First-principles data

RuP4 [C2221] was studied in DFT-PBEsol, where its computed smallest direct gap equals 1.280 eV. In the lab, RuP4 (r, CdP4 type, P21/c) shows a band gap of 0.38 eV (powder, 300 to 500 K, thermal gap, twice the resistivity activation energy, resistivity vs temperature).